Within r2SCAN+D3(BJ)+SOC, a neutral Sc-on-Ir antisite (site 1 of 3) in Sc6Ir5Pt in Cmmm (36-atom cell) is found to have a mean density of states in a window of roughly ±0.4 eV centred on E_F of 0.431 states/eV per atom.
Within DFT (PBEsol), the (11-20) surface of Mg2Pd3Sb in P-3m1 (4.5 Å film) is found to have a calculated band gap of 0.00 eV.